formula & space group & theory & E$_{form}$ [eV per atom] \\
\hline
C14H18Cl2N2O2Ti & Cc & r2SCAN+rVV10 & -0.36 \\
In$_{9}$Mn$_{2}$ & P2$_{1}$/c, No. 14 & DFT (r2SCAN) & 0.01 \\
CuLa$_{2}$ScTe$_{5}$ & Cmc2$_{1}$, No. 36 & r2SCAN+rVV10 & -1.47 \\
Nb$_{2}$RhSe$_{6}$ & C2/m, No. 12 & r2SCAN+rVV10 & -0.79 \\